## LaIrAl6 in P4/mmm
SevenNet-0 (machine-learned potential) results
lowest zone-center optical phonon frequency (negative if imaginary): 51.65 1/cm

## manganese disilicide in P4/mmm
r2SCAN meta-GGA results
lowest zone-center optical phonon frequency (negative if imaginary): 219.8 1/cm